When Ni4SiGe3 (No. 6) (+1% isotropic strain within the (100) plane) is calculated with DFT (PBE), the volume is 13.6 Å³ per atom.

When Mg4GeSiO8 (No. 156) is calculated with rigid-ion Morse (force field), the volume is 11.1 Å³ per atom.